Computed values

CuGa$_2$In$_2$O$_8$Zn (Pm); PBEsol+DMFT; computed VBM–CBM gap: 2.4 eV